DFT results

compound & space group & case & theory & remark & surface energy σ [J/m²] \\
\hline
Cu$_{3}$Au$_{4}$Al & I4/mmm, tetragonal & (1 0 1) face & r2SCAN & - & 1.2 \\
RuNbO4 & I41md & (110) surface & r2SCAN+rVV10 & - & 1.6 \\
η-Hf3N2 & R-3m & (01-15) surface & r2SCAN & - & 1.8 \\
Zn$_{2}$Sn$_{2}$Sb$_{3}$P & C2, monoclinic & (1 1 1) face & r2SCAN & - & 0.5 \\
Nd$_{5}$Se$_{4}$ & R-3m, rhombohedral & (0001) face & r2SCAN & - & 0.8 \\
Mn$_{3}$Co$_{2}$ & R-3m, rhombohedral & (20-25) face & r2SCAN & - & 2.1 \\
Lu$_{7}$Y$_{8}$VO$_{16}$(O$_{2}$)$_{8}$ & Cm, monoclinic & (1 2 0) face & r2SCAN & - & 1.0 \\
Y$_{2}$Cu$_{2}$O$_{5}$ & Pna2$_{1}$, orthorhombic & (1 0 1) face & r2SCAN+U & may be polar & 1.3 \\
Cu$_{3}$TaSe$_{2}$S$_{2}$ & Cmm2, orthorhombic & (0 0 1) face & r2SCAN & - & 0.5 \\
yellow-phase cesium tin triiodide & - & (1 0 1) face & r2SCAN+rVV10 & - & 0.2 \\
Co14Cu & P42/mnm & (210) surface & r2SCAN & - & 2.4 \\
Sr$_{2}$AgZn & Amm2, orthorhombic & (1 1 1) face & r2SCAN & - & 0.5 \\